With PBEsol, we obtain for the band of the umbrella of CH3 bonded to Si (2 modes per cell) at the reacting site after the step O-H* + SiMe3(OEt) → O-SiMe2(OEt)* + CH4 on α-cristobalite SiO2(101) with 4.9 single silanols per nm² (1.6 nm² cell) (remark: not checked against measurements; the product may have lower forms) an infrared intensity (per cell, field normal to the surface) of 58 km/mol.